Simulation summary

According to PBEsol, Zr2GeSi3O12 (P2) (remark: doubtful: the cell and its end members may not have kept one structure) has an E_mix (ref. GeSiO4 and ZrSiO4, both P2) of -30.06 meV per atom.